Simulation summary

When a neutral O vacancy (6-fold site) in KBa$_3$Ru$_2$O$_9$ (P6$_3$/mmc) (30-atom cell, from the pure elements) is calculated with DFT (PBE), the formation energy E$_f$ is 2.5 eV.

We ran RPBE on a monoclinic HfO$_2$(010) slab (10.3 Å film) (remark: doubtful: it includes the strain energy of another functional's geometry) and found that its surface energy per unit area is 2.3 J/m².

We ran r2SCAN meta-GGA on an YAlO$_3$(11$\bar{2}$0) slab (R$\bar{3}$c) (7.9 Å film) and found that its electron affinity (EA) is 2.1 eV.

When the (11-20) surface of NiAuCu2In2 (P3m1) (6.6 Å film) is calculated with DFT-LDA, the WF is 4.7 eV.